Within PBEsol+DMFT, trigonal Ag₂BaFeV₂O₈ (P3̄m1, No. 164) is found to have a largest lasting magnetic moment of any d shell in the paramagnetic regime of 3.756 μ_B and a largest unscreened (instantaneous) d-shell local moment of 3.799 μ_B.

a monoclinic MnBiS₂Br(100) slab (C2/m, No. 12) (18.7-Å-thick slab) was studied in PBEsol+DMFT (remark: not the ground state), where its largest lasting magnetic moment of any d shell in the paramagnetic regime equals 4.847 μ_B and its largest unscreened (instantaneous) d-shell local moment equals 4.863 μ_B.